DFT results

AlPO4 (I-43d) was studied in r²SCAN+rVV10, where its magnetic moment equals 0.00 μB/atom. Within r2SCAN, RbBa(CO3)F (No. 44) is found to have a magnetic moment of 0.00 μB/atom. Within r2SCAN, CaTl2Pb (No. 152) is found to have a magnetic moment of 0.00 μB/atom. Within r2SCAN, SrCu2P2 (No. 139) is found to have a magnetic moment of 0.00 μB/atom.